Simulation summary

Compound; Symmetry; Method; Result
orthorhombic Al4CuNi3; Cmmm, orthorhombic; r²SCAN; "electron-phonon interaction constant lambda 0.259; electron mean free path λ (300 K) 18.70 nm"
orthorhombic Al2Nb; Pmmn, orthorhombic; GGA-PBEsol; ρ(300 K) 18.6 μΩ·cm
LaAuZn; P-6m2; r²SCAN; formation energy from the elements -0.72 eV atom⁻¹
tetragonal ordered CsMgP0.5As0.5; P4mm, tetragonal; DFT-LDA; electron band mass 0.15 m_e